NbRu (space group P4/mmm)
functional: r²SCAN
plasma frequency: 7.16 eV
rms Fermi velocity: 5.29 ×10⁵ m/s
resistivity times mean free path: 5.40 ×10⁻¹⁶ Ω m²
lowest plasma frequency: 7.15 eV
highest plasma frequency: 7.16 eV
resistivity times mean free path along best axis: 4.67 ×10⁻¹⁶ Ω m²

Y2PtSe (space group R3m)
functional: r2SCAN+rVV10
formation energy: -1.59 eV/atom

BaAg9In4 (space group I4/mcm)
functional: r²SCAN
volume: 21.4 Å³/atom

Ti2Ru5B4 (space group Pbam)
functional: r²SCAN
field gradient Vzz (Ti): 5.05 ×10²¹ V/m²
field gradient's asymmetry (Ti): 0.35
quadrupole coupling size (Ti): 30.2 MHz
highest NQR line (Ti): 6.38 MHz

ScCuSi (space group P2_1/m)
functional: r²SCAN
mean Bader basin volume (Sc): 10.9 Å³
mean Bader basin volume (Cu): 14.8 Å³
mean Bader basin volume (Si): 20.7 Å³

La2Cu4Ga3Sn (space group P-4m2)
functional: r²SCAN
volume: 19.1 Å³/atom

Fe3Co2Ir4 (space group C2/m)
functional: r²SCAN
magnetic moment: 0.00 μB/atom

hexagonal close-packed elemental sodium
functional: r²SCAN
field gradient Vzz (Na): 0.01 ×10²¹ V/m²

SiO2 (space group C2/m)
functional: r2SCAN shifted to the HSE06 gap
onset of direct absorption at 1 per μm: 9.09 eV
calculated onset above band gap: 1.79 eV
onset of direct absorption at 10 per μm: 9.48 eV
direct absorption at 589 nm: 0.00 per μm
efficiency of an ideal solar cell 0.5 μm thick by direct absorption: 0.0 %

Sr2MgZn4Si3 (space group P-4m2)
functional: r²SCAN
quadrupole coupling size (Mg): 8.35 MHz
highest NQR line (Mg): 2.51 MHz

La4IrSn8 (space group Pmm2)
functional: r²SCAN
calculated band gap with spin-orbit coupling: 0.00 eV

Rb6O(AsO4)Cl (space group F-43m)
functional: r2SCAN with spin–orbit coupling
valence spin splitting: 0.00 meV
conduction spin splitting: 0.00 meV